First-principles data

compound  space group  method  highest polar longitudinal frequency [cm-1]
AgMnAs<sub>2</sub>O<sub>7</sub>  C2, monoclinic  r2SCAN+U and HSE06  933
Na<sub>2</sub>Ti<sub>3</sub>O<sub>7</sub>  P2<sub>1</sub>/m, monoclinic  r2SCAN  955
Mn<sub>3</sub>Ga<sub>2</sub>O<sub>8</sub>  C2/m, monoclinic  r2SCAN+U and HSE06  819
GdS2  P21/c  r2SCAN and PBEsol  302
Ca<sub>2</sub>AgF<sub>6</sub>  P-1, triclinic  r2SCAN and HSE06  495
AgScP2O7  C2  r2SCAN  1230
Sb2Te5  C2/m  r2SCAN and r2SCAN+rVV10  185
CoVS3  P21/m  r2SCAN+rVV10 and HSE06  418
BaNd<sub>2</sub>ZnO<sub>5</sub>  I4/mcm, tetragonal  r2SCAN  657
MnMo<sub>2</sub>S<sub>4</sub>  C2/m, monoclinic  r2SCAN and HSE06  426
CaNi<sub>2</sub>Fe(PO<sub>4</sub>)<sub>3</sub>  Imma, orthorhombic  r2SCAN+U and PBEsol+U  1168
Sr<sub>2</sub>CoO<sub>3</sub>Cl  P2<sub>1</sub>/m, monoclinic  r2SCAN+U and HSE06  666
CrAsO4  Cmmm  r2SCAN+U and HSE06  867
sulvanite-type Cu<sub>3</sub>VSe<sub>4</sub>  -  r2SCAN  353
hexagonal BaBr2  P-62m  r2SCAN and r2SCAN+rVV10  164
rhombohedral ErOF  -  r2SCAN  592
AgW(PO4)2  C2/m  r2SCAN+U and HSE06  1283
Cu<sub>3</sub>VO<sub>6</sub>  Cmc2<sub>1</sub>, orthorhombic  r2SCAN and HSE06  985
LaAgP4O12  P21/c  r2SCAN  1317
Cd2Os2O7  Fd-3m  r2SCAN and HSE06  770
Se<sub>2</sub>O<sub>5</sub>  P2<sub>1</sub>/c, monoclinic  r2SCAN and r2SCAN+rVV10  1030
KCa(CO<sub>3</sub>)F  P-6m2, hexagonal  r2SCAN  1557
NaMg3Al6Si6O18(BO3)3(OH)4  R3m  r2SCAN  3952
Ta3Sb(PO4)6  R3  r2SCAN  1250